Computed values

GaHfS4Cl in Pmmn by r2SCAN+rVV10, averaged at 300 K => mean hole mass 0.73 mₑ
Cs2MgHgBr6 in Fm-3m by r2SCAN+rVV10, averaged at 300 K => mean hole mass 1.95 mₑ
InPS4 in I-4 by r2SCAN, averaged at 300 K => mean hole mass 1.01 mₑ
YSc₂Se₃Cl₃ in Pmmn by r2SCAN+rVV10, averaged at 300 K => mean hole mass 0.64 mₑ
CaGaAlO₄ in Imma by a calculation of effective masses (r2SCAN on HSE06's structure, without spin-orbit coupling) => mean hole mass 4.92 mₑ, density-of-states mass of the electrons 0.35 mₑ, electron mass in the lightest direction 0.32 mₑ, electron mass in the heaviest direction 0.40 mₑ, electrons' distance to the next band at their edge 2.37 eV, density-of-states mass of the holes 8.61 mₑ
Rb₂Sb₄O₇ in P-1 by r2SCAN, averaged at 300 K => mean hole mass 3.97 mₑ
lanarkite-type Pb₂MoO₅ by r2SCAN, averaged at 300 K => mean hole mass 2.27 mₑ
stannite-type Cu₂HgGeS₄ by r2SCAN+rVV10, averaged at 300 K => mean hole mass 0.79 mₑ
BiSCl in Pmmn by a calculation of effective masses (r2SCAN on HSE06+D3's structure, without spin-orbit coupling) => mean hole mass 0.89 mₑ, density-of-states mass of the electrons 1.16 mₑ, electron mass in the lightest direction 0.28 mₑ, electron mass in the heaviest direction 0.78 mₑ, electrons' distance to the next band at their edge 1.50 eV, density-of-states mass of the holes 1.48 mₑ
BeZrN₂ in P3m1 by r2SCAN, averaged at 300 K => mean hole mass 0.57 mₑ
VOBrCl in C2 by r2SCAN+rVV10, averaged at 300 K => mean hole mass 19.68 mₑ
SrHfN₂ in P6₃/mmc by r2SCAN+rVV10, averaged at 300 K => mean hole mass 0.76 mₑ